DFT results

## clean W(110), HCOOH adsorbed, surface cell area 1.13 nm²
r²SCAN+rVV10 results
shortest distance from the molecule's C to the surface's W: 2.19 Å
shortest distance from the molecule's O to the surface's W: 2.11 Å
elongation of the molecule's most stretched C-O bond on adsorption: 20 %
net Bader charge of the adsorbed molecule: -1.08 e